Crystal & Case & Functional & Remark & Result \\
\hline
Al$_2$O$_3$(0001) (α phase, clean surface) & surface Al atom (bonded to 3 O and H; 0.3 Å above the adsorbate-free surface's top heavy atom; one of 2 alike) beside reacted SiH4 (split into SiH3 (on Al and O) and H (on Al)), surface coverage 0.73 nm⁻² & r2SCAN ΔSCF on r2SCAN+rVV10 geometries & its lab check passed, but had no case like this; other products may be lower & Al 2p3/2 core-level shift with respect to the substrate line -0.03 eV; initial-state term of ΔE$_B$(Al 2p3/2) relative to the substrate line -0.26 eV; relaxation contribution to the Al 2p3/2 chemical shift with respect to the substrate peak 0.23 eV \\
amorphous SiO$_2$ bearing 4.1 OH groups per square nanometer & Al atom (in C2H5Al; bonded to C, and to 2 O of the surface) of the adsorbed product of the step O-H* + O-AlEt2* → (O)2AlEt* + C2H6 (earlier: AlEt3 monomer binds at O-H and loses Et as C2H6), surface coverage 0.69 nm⁻² & HSE06 ΔSCF on r2SCAN+rVV10 geometries & not checked against measurements; one small patch, and a learned potential made the glass; the surface is metastable, as it has a lower form; the product may have lower forms & Al 2p3/2 core-level shift relative to Al bonded to 3 C in gas-phase AlEt3 1.71 eV \\
AlN(0001) surface with 3/4 of the topmost Al atoms terminated by NH$_2$ and the remaining 1/4 by NH$_3$ & surface Al atom (bonded to 3 N, and to F of the adsorbate; 1.9 Å below the adsorbate-free surface's top heavy atom) beside reacted XeF2 (split into Xe (with no bond to the surface), F (with no bond to the surface) and F (on Al)), surface coverage 1.00 nm⁻² & HSE06 ΔSCF on r2SCAN+rVV10 geometries & its lab check passed, but had no case like this; the slab has an unscreened polarization field; the slab's own field lowers the top's lines by roughly 0.55 eV against the substrate's; other products may be lower & Al 2p3/2 core-level shift with respect to the substrate line -0.06 eV \\
clean NiAl(110) & surface Al atom (bonded to 6 Ni and 4 Al, and to I of the adsorbate; level with the adsorbate-free surface's top heavy atom; one of 2 alike) beside reacted TiI4 (split into I3Ti (on Ni) and I (on Al and Ni)), surface coverage 1.08 nm⁻² & RPBE ΔSCF on r2SCAN+rVV10 geometries & its lab check passed, but had no case like this; other products may be lower & Al 2p3/2 core-level shift with respect to the substrate line 0.20 eV \\
clean RuAl(110) & surface Al atom (bonded to 6 Ru and 3 Al, and to Ti of the adsorbate; level with the adsorbate-free surface's top heavy atom) beside intact adsorbed Ti(NMe2)4, surface coverage 1.00 nm⁻² & r2SCAN ΔSCF on r2SCAN+rVV10 geometries & its lab check passed, but had no case like this & Al 2p3/2 core-level shift with respect to the substrate line 0.31 eV; initial-state term of ΔE$_B$(Al 2p3/2) relative to the substrate line 0.49 eV; relaxation contribution to the Al 2p3/2 chemical shift with respect to the substrate peak -0.18 eV \\